Computed values

## In-site-doped InSb (F-43m) with 2.3×10²⁰ Mg atoms per cm³ (1.56% of that sublattice), periodic array of neutral dopants, at the undoped r2SCAN+rVV10 lattice, no spin-orbit coupling
r2SCAN meta-GGA results
remark: not checked against measurements
E$_{VBM}$ − E$_F$ (pristine host, rigid bands, equal hole concentration): 0.128 eV
electronic density of states at E$_F$ from the undoped band structure, held rigid with the same number of valence band holes: 2.7e+21 per eV per cm³

## CH$_2$CO(ads) on the mixed Ni–Si termination of NiSi(010) (unit cell edges b < a < c)
detailed balance with unit sticking on rev-vdW-DF2 results
remark: this method missed its lab check on binding energies
log10(k$_{des}$/s⁻¹) at 200 °C: -7.9
log10(k$_{des}$/s⁻¹) at 300 °C: -3.4
log10(k$_{des}$/s⁻¹) at 400 °C: -0.2

## non-crystalline GeO$_2$, reaction Ge-O + CH3OH → Ge-OCH3 + H-O of one molecule with one Ge-O bond, at one 1.76 Å bond picked as typical, with the attacked Ge bonded to 4 O, and the leaving O to 2 Ge at an angle of 126° to the bond
transition-state theory on r²SCAN+rVV10 results
remark: not checked against measurements; a learned potential made the glass; the attacked bond doesn't fully break; no tunnelling or back reaction
log10 of the attempt frequency in s⁻¹ at 900 °C, including the zero-point energy factor: 13.5

## isolated Cu atom adsorbed on 1L-WSe$_2$ at +1.5% biaxial strain
r²SCAN+rVV10 results
remark: this method missed its lab check on metal adatoms
E$_{ads}$ (vs. isolated atom, negative = bound): -1.369 eV

## orthorhombic platinum monosilicide (PtSi) in #62, MnP-type structure, axes b < a < c, in shear on (010) along [100], other stresses relaxed
RPBE results
remark: in r2SCAN the structure is unstable, or nearly so, even before it's strained; the structure may change to another form before the highest stress
true shear stress τ at γ = 31.5%: 5.77 GPa
true shear stress τ at γ = 35%: 6.08 GPa
true shear stress τ at γ = 38.5%: 6.37 GPa
true shear stress τ at γ = 39.4%: 6.38 GPa

## antipolar Pbca phase of ZrO$_2$ with 3.12% cation-site La and 1.56% anion-site Cl substitution, stress-free, one quasi-random Zr31LaO63Cl cell
DFT-LDA results
remark: not checked against measurements
relative energy (polar Pca2_1 phase = 0): -16.4 meV per formula unit

## clean bixbyite In$_2$O$_3$(111) surface, C atom (bonded to 3 H and N; one of 8 alike) of intact adsorbed Hf(NMe2)4, coverage 0.56 per nm²
r²SCAN ΔSCF on r²SCAN+rVV10 geometries results
remark: not checked against measurements
C 1s CLS referenced to C bonded to 3 H and N in free Hf(NMe2)4, average of 8 like atoms: -0.07 eV
initial state contribution to the C 1s XPS shift relative to C bonded to 3 H and N in Hf(NMe2)4 vapour, mean of 8 such atoms: 1.05 eV
relaxation part of the C 1s core-level binding-energy shift relative to C with 3 H and N neighbors in isolated gas-phase tetrakis(dimethylamino)hafnium, averaged over 8 such atoms: -1.12 eV

## interstitial O atom beneath the tetragonal MoSi$_2$(112) surface with Si termination, the most weakly bound atom of an adsorbed layer of 9.7 O atoms/nm² (8 per cell), with the others left on the surface, most stable site 2.15 to 4.3 Å deep
RPBE on rescaled rev-vdW-DF2 geometries results
remark: the same calculation in rev-vdW-DF2 missed its lab check on pure metals; the layer reconstructs the surface, and other reconstructions may be lower; reference state: metastable, as a structure with another adatom moved lies lower
energy relative to adsorbed O: 3.84 eV

## step CH$_3$CH$_2$I* → C$_2$H$_5$* + I* on p-cymene-precovered Ru(0001) (0.6 p-cymene/nm²), 1.59 nm² cell, cymene: p-cymene
harmonic transition-state theory on r²SCAN+rVV10//rev-vdW-DF2 results
remark: the same calculation in rev-vdW-DF2 missed its lab check on clean surfaces' barriers; any barrier to entering the layer is left out
log10 of the unblocked reaction probability per gas-surface encounter at 300 °C (no blocking by the layer): 0.0

## interstitial H near the interface of HfO$_2$/SiO$_2$ on Si(110), 1.2 Å into the Si from interface 1, the upper (110) face of Si against SiO2, bonded to 1 O at charge +1, bonded to 1 Si at charge -1
HSE06 hybrid DFT results
remark: one site in one model; its depth differs with its charge; this method missed its lab check
effective electron correlation energy, U_eff, of the defect in charge state 0: -0.05 eV

## TaN in P-6m2, cleavage through a sheet of V on Ta sites in the (10-10) plane, WC-type structure, 2.95 V per nm² or 1 per 4 primitive cells of the plane, neutral cell, cut between atomic planes 1.70 Å apart, with N outermost on one side and Ta on the other
RPBE on rescaled r²SCAN geometries results
remark: not checked against measurements; may be of another magnetic state
rigid ΔW$_{sep}$ per V atom (doped minus pure crystal): -0.71 eV
peak cohesive stress in unrelaxed cleavage, approximated by the stress at r2SCAN's peak-stress opening: 51.7 GPa
relative shift of the maximum traction from the pure-crystal value, estimated at the opening of maximum traction in r2SCAN: -6.6 %

## gas-phase abstraction Cu(Me-amd) + NH$_2$ → Cu(CH$_3$NC(CH$_2$)NCH$_3$) + NH$_3$, Me-amd: N,N'-dimethylacetamidinate
ωB97M-V//ωB97X-D3(BJ) results
remark: this method missed its lab check on activation energies
298 K activation enthalpy for the doublet channel measured from the separated-reactant asymptote: -11.2 kJ mol⁻¹

## amorphous Ga-Zn oxide (Ga:Zn = 2:1), Zn atom (with a share of the trapped electrons; neighbours O at 1.95, 1.96 and 2.04 Å; nearest metal Ga at 2.33 Å; 3.9 Å from the defect) at interstitial H (charge -1; as a hydroxyl; nearest metals Zn at 2.3 Å, Ga at 2.4 Å, Zn at 2.9 Å, Ga at 2.9 Å and Ga at 3.1 Å)
r2SCAN meta-GGA results
remark: not checked against measurements; a learned potential made the glass; metals trap two of the electrons; includes a lasting rearrangement of the glass; without the cell's charged background, about 0.2 eV higher per unit of positive charge; with the core hole its sign may differ
initial-state Zn 1s core-level shift (CLS) from the mean Zn binding energy in the defect-free film: -0.08 eV
initial-state zinc 1s core-electron binding energy minus that of the same atom without the defect: 0.20 eV

## product complex of the gas-phase ligand exchange ScCp3 + AlCl3 → ScCp2Cl + AlCpCl2, singlet
r²SCAN-D4//ωB97X-D3(BJ) results
remark: not checked against measurements
enthalpy relative to the separated reactants at 298 K: -167.3 kJ mol⁻¹

## elementary step HCOOH* → HCOO* + H* on CO-covered Ir(111) with 3.9 preadsorbed CO per nm², 1.03 nm² cell
harmonic transition-state theory on RPBE//rev-vdW-DF2 results
log10(k$_{rev}$/s⁻¹) at 300 °C, per site at unit coverages: 7.5

## hexagonal titanium (Ti) in #194, freestanding [0001]-oriented nanowire, 0.58 nm in diameter,, 7 atoms per repeat
RPBE on rescaled r²SCAN geometries results
remark: not checked against measurements; partly reconstructed from the ideal cut
excess energy with respect to bulk at 0 K: 1.505 eV atom⁻¹
(E − E$_{bulk}$)/A at 0 K (A the nominal surface area): 1.97 J/m²

## β-Si$_3$N$_4$(10$\bar{1}$0) with 4.5 NH$_2$ and 4.5 NH per nm², after replacing 1.5 NH$_2$ per nm² by Cl, reaction NH2(surface) + 1/2 Cl2(g) → Cl(surface) + 1/2 N2(g) + H2(g), 1.32 nm² cell
HSE06//r²SCAN+rVV10 results
remark: not checked against measurements
ΔE$_r$ averaged over coverage from 0 to this value: -0.17 eV

## Pt (isolated adatom) on ZrO$_2$ (monoclinic, bare ($\bar{1}$11) face)
HSE06+D3(BJ)//r²SCAN+rVV10 results
remark: the same calculation in r2SCAN+rVV10 missed its lab check on metal adatoms; the adatom is metastable, as it's lower once it enters or rearranges the surface
E$_{ads}$ (vs. isolated atom, negative = bound): -3.008 eV

## Ta(NMe2)5 adsorbed on bare wurtzite ZnO(10-10), coverage 0.54 per nm², intact
r²SCAN+rVV10 results
remark: not checked against measurements
adsorption energy (negative if bound): -2.52 eV

## wurtzite GaN in P63mc, Re on Ga's site, charge +2, spin 1, about C3v symmetry, nucleus: Ga with 4 N at 1.93 to 2.03 Å, 3.27 Å from the atom with the most spin, mean of 3 alike
PBEsol on HSE06 geometries results
⁶⁹Ga quadrupole coupling constant: 25.9 MHz
atomic spin population (Voronoi partitioning): 0.017 electrons

## indium gallium oxide (amorphous, 1 In per 5 Ga), O atom (bonded to 3 Ga; 3.64 Å from the defect) at interstitial H (charge -1; as a hydroxyl; nearest metals Ga at 2.2 Å, Ga at 2.3 Å, In at 2.7 Å, Ga at 3.3 Å and Ga at 3.6 Å)
HSE06 on r²SCAN geometries results
remark: such values missed their lab check; a learned potential made the glass; the structure isn't a minimum in HSE06; it may ionize in a larger cell; metals trap two of the electrons, and in HSE06 such forms are almost never as stable as charge +1
oxygen-17 quadrupolar coupling C_Q: 6.14 MHz

## amorphous Si2N2O with 1.7 NH2, 3.4 OH and 3.4 NH per nm², reaction NH2* + H2O → OH* + NH3 (surface group's replacement), 1.18 nm² cell
HSE06-D3(BJ)//r²SCAN+rVV10 results
remark: one patch of a glass that a learned potential made
calculated pre-reaction bandgap of the thin slab with surface states included: 5.20 eV
vacuum-referenced highest occupied level of the unreacted slab: -6.25 eV
energy of the slab's lowest unoccupied state relative to the vacuum level before reaction: -1.06 eV
calculated HOMO–LUMO gap of the thin slab at the TS (including surface states): 4.98 eV

## gallium zinc oxide (amorphous, 1 Ga per 1 Zn), Ga atom (bonded to 4 O; 3.04 Å from the defect) at interstitial H (charge +1; as a hydroxyl; nearest metals Ga at 2.4 Å, Ga at 2.5 Å, Zn at 2.8 Å, Zn at 2.8 Å and Ga at 3.0 Å)
HSE06 on r²SCAN geometries results
remark: such values missed their lab check; a learned potential made the glass
nuclear quadrupole coupling constant C_Q of ⁷¹Ga: 12.8 MHz

## beta-gallium sesquioxide in #12, beryllium-on-gallium substitution next to a chlorine-on-oxygen substitution (BeGa–ClO), in its lowest form at each charge
HSE06 hybrid DFT results
remark: the supercell may bias an open shell's anisotropy; not checked against measurements
formation enthalpy change ΔH$_f$ of the defect (q = +1, E$_F$ = E$_{VBM}$) at -1.5% hydrostatic volumetric strain: 56 meV
formation enthalpy change ΔH$_f$ of the defect (q = +1, E$_F$ = E$_{VBM}$) at +1.5% hydrostatic volumetric strain: -56 meV
change in defect formation energy at +2% biaxial strain in the (001) plane for charge state +1, with the Fermi level at the VBM: 57 meV
ΔE$_f$ (q = +1, E$_F$ = E$_{VBM}$) at -1% strain under uniaxial stress along [100]: 15 meV
ΔE$_f$ (q = +1, E$_F$ = E$_{VBM}$) at +1% strain under uniaxial stress along [100]: -16 meV

## magnesium aluminium oxide spinel, palladium-on-magnesium substitution (PdMg)
r2SCAN meta-GGA results
minimum Pd–O interatomic distance in charge state +3: 1.91 Å
off-centre displacement of the Pd atom at charge +3: 0.09 Å
minimum Pd–O interatomic distance in charge state +1: 2.00 Å
off-centre displacement of the Pd atom at charge +1: 0.00 Å
minimum Pd–O interatomic distance in charge state 0: 2.06 Å
off-centre displacement of the Pd atom at charge 0: 0.09 Å

## gas-phase dissociation Zr(NMe2)3(O2CH) → Zr(NMe2)2(O2CH) + NMe2
B2GP-PLYP-D3(BJ)//ωB97X-D3(BJ) results
remark: not checked against measurements
bond dissociation energy (BDE) at 0 K: 3.93 eV

## amorphous InGaZnO$_4$ surface with OH at an areal density of 6.9 nm⁻², C atom (in C2H6AlO; bonded to 3 H and C) of the adsorbed product of the step O-AlEt2* + H2O → O-AlEt(OH)* + C2H6 (earlier: AlEt3 monomer binds at O-H and loses Et as C2H6), coverage 0.86 per nm²
r²SCAN ΔSCF on r²SCAN+rVV10 geometries results
remark: its lab check passed, but had no case like this; one small patch, and a learned potential made the glass; the surface is metastable, as it has a lower form; the product may have lower forms
C 1s binding energy (referenced to the vacuum level of the adsorbate-free surface, calibrated to one measured line): 289.14 eV

## MoS$_2$ (2H, freestanding monolayer, 4% biaxial tension) with P in place of one S atom
r²SCAN+rVV10 results
remark: a lower bound, as the guest's own compounds aren't counted; not checked against measurements
formation energy in the neutral charge state in the Mo-rich limit, with P referenced to black P: 0.41 eV
formation energy in the neutral charge state in the S-rich limit, with P referenced to black P: 1.73 eV

## H$_3$O⁺-mediated Si–O bond hydrolysis in Si(OH)F$_2$–OSiH$_3$ (SiO$_2$ cluster model) in aqueous solution, 6 further explicit waters, etchant at 1 mol/L, associative path
r²SCAN-D4/SMD//B3LYP-D4 results
remark: this method missed its lab check; probably too high, as the hydronium must stay beside the bond
G(reactant complex) − G(separated reactants) at 25 °C: 15.4 kJ mol⁻¹
free energy of the Si–O bond-forming transition state TS1 relative to the isolated reactants at 25 °C: 44.1 kJ mol⁻¹
relative free energy ΔG of the adduct IM1 at 25 °C (separated reactants taken as zero): 26.8 kJ mol⁻¹
free energy of the hydrogen-transfer transition state TS2 with respect to the isolated reactants at 25 °C: 30.2 kJ mol⁻¹
second-intermediate free energy referenced to the free reactants (adduct, 25 °C): 25.6 kJ mol⁻¹
Gibbs energy ΔG of transition state 3 (hydrogen transfer step) with respect to infinitely separated reactants at 25 °C: 47.1 kJ mol⁻¹

## Ta2N in P-3m1, free-standing 0.79 nm diameter [0001] nanowire, 18 atoms per repeat, as Ta12N6
PBEsol on rescaled r²SCAN geometries results
largest local magnetic moment on any atom: 0.12 Bohr magnetons
min. on-site moment μ$_{min}$ (negative if antiparallel to μ$_{max}$): -0.03 Bohr magnetons
net total of the atom-resolved magnetic moments (18-atom cell): 0.57 Bohr magnetons

## CH3 adsorbed on Si-terminated CoSi2(111) precovered with 6.3 CH2CHCH2 per nm², 1.12 nm² cell
rev-vdW-DF2 results
remark: the surface itself rearranges; the search may have missed a lower arrangement of the layer
closest C(ads)–Si(surf) contact: 1.89 Å
longest C-H bond length in the adsorbate: 1.10 Å

## planar-constrained hexagonal h-GaN with 16.7% of the cations replaced by Be and 16.7% by Si, stress-free, one quasi-random Ga32Be8Si8N48 cell
DFT (PBEsol) results
remark: not checked against measurements
a-axis lattice parameter: 3.196 Å
c lattice parameter: 4.667 Å